DFT results

a parallel bilayer of WSe2 sliding from AbA BcB to AbA CaC stacking, at +2% biaxial strain, sites lettered from the bottom, anions in capitals by LDA (remark: the same calculation in r2SCAN+rVV10 missed its lab check) → width of a shear domain wall (Frenkel-Kontorova model) 3.53 nm
low-density non-crystalline InGaZnO4 (mass density 5.53 g/cm³), O atom (bonded to 1 In, 2 Ga and 1 Zn; 3.84 Å from the defect) at interstitial H (charge +1; as a hydroxyl; nearest metals In at 2.7 Å, In at 2.7 Å, Ga at 2.9 Å, In at 3.6 Å and Ga at 4.0 Å) by LAK on r2SCAN geometries (remark: such values missed their lab check; a learned potential made the glass) → quadrupole coupling C_Q of ¹⁷O -2.75 MHz
gaseous AsH2Br, name: bromoarsine by binary-encounter-Bethe (BEB) theory on Hartree-Fock orbitals with an ωB97M-V threshold (remark: not checked against measurements) → total electron-impact ionization cross section at 10 eV 0.0101 Å², total electron-impact ionization cross section at 12 eV 0.508 Å², total electron-impact ionization cross section at 15 eV 1.94 Å², total electron-impact ionization cross section at 20 eV 4.29 Å², total electron-impact ionization cross section at 30 eV 6.99 Å², total electron-impact ionization cross section at 50 eV 8.70 Å²
cadmium sulfide (F-43m, No. 216), coherent (111) twin boundary, rotation twin, repeat distance 34 Å along the normal by r²SCAN (remark: not checked against measurements; a shift away from the gap comes only from the repetition) → calculated band gap narrowing -0.007 eV, valence band edge relative to the perfect crystal's 0.001 eV, conduction band edge relative to the perfect crystal's 0.008 eV
gaseous GeF3Cl, name: chlorotrifluorogermane by B2GP-PLYP-D3(BJ)//ωB97X-D3(BJ) (remark: not checked against measurements) → adiabatic ionization energy 12.63 eV, vertical electron affinity 0.21 eV, adiabatic electron affinity 1.63 eV, anion vertical detachment energy 3.67 eV
surface reaction Ru(CH2CHCHCH2)* + O* ⟶ Ru(CH2CHCHCH)* + OH* on the Ru(10-15) slab by harmonic transition-state theory on r2SCAN+rVV10//rev-vdW-DF2 (remark: the same calculation in rev-vdW-DF2 missed its lab check on barriers) → log10 of the forward rate constant in s⁻¹ (200 °C, per site at unit coverages) -7.1, log10 of the forward rate constant in s⁻¹ (300 °C, per site at unit coverages) -3.5, log10 of the forward rate constant in s⁻¹ (400 °C, per site at unit coverages) -1.0, log10 of the backward rate constant in s⁻¹ (300 °C, per site at unit coverages) -2.9
boron carbide (Cm, No. 8), aluminum interstitial by r2SCAN with HSE06 band edges (remark: a lower state may be missing; a further charge may be stable) → highest stable charge 3 e, lowest stable charge -2 e
gaseous Zn(iBu), name: isobutylzinc by r2SCAN-D4//ωB97X-D3(BJ) (remark: not checked against measurements) → vertical ionization energy 7.01 eV, adiabatic ionization energy 6.82 eV, vertical electron affinity 0.60 eV, adiabatic electron affinity 0.69 eV, anion vertical detachment energy 0.79 eV